Simulation summary

zircon-type HfSiO$_4$, La substitutional on Hf next to a P substitutional on Si, charge -1, spin 1/2, about C1 symmetry, nucleus: O with 1 P at 1.68 Å and 2 Hf at 2.11 to 2.18 Å, 1.68 Å from the atom with the most spin | HSE (remark: this charge is never the stable one) | isotropic ¹⁷O hyperfine coupling a -129 MHz | axial ¹⁷O hyperfine coupling b (A∥ = a + 2b) -25.0 MHz | quadrupole coupling eQVzz/h of ¹⁷O -4.33 MHz | field-gradient asymmetry η 0.72 | net spin on the atom (in its Voronoi cell) 0.158 electrons | net s spin on the atom (in its PAW sphere) 0.014 electrons
O vacancy with added 2 H near the interface of amorphous Al2O3 on ZnO(11-20), depth in ZnO = 0.5 Å, relative to interface 1 | HISS (remark: one site in one model; a metastable level in HSE06; the passivant doesn't stay bonded at the defect; the same calculation in HSE06 missed its lab check) | transition level above valence band of ZnO (+3/+2) 1.11 eV